Calculated properties

According to r²SCAN+rVV10//rev-vdW-DF2, N2H4 adsorbed on Rh(111) precovered with 1.3 acac per nm² (1.57 nm² cell, acac: acetylacetonate) (remark: the same calculation in rev-vdW-DF2 missed its lab check on clean surfaces; the slab's lower magnetic state isn't used) has a binding energy to the surface (negative if bound) of -2.02 eV.
At the r²SCAN+rVV10//rev-vdW-DF2 level, Al(N(CH3)2)(C2H5)2/Al3Sc(111) (Al/Sc-terminated) (remark: the same calculation in rev-vdW-DF2 missed its lab check) shows a binding energy to the surface (negative if bound) of -1.97 eV and an E_f (vs. Al(s), CH4(g), NH3(g), H2(g)) of 3.08 eV.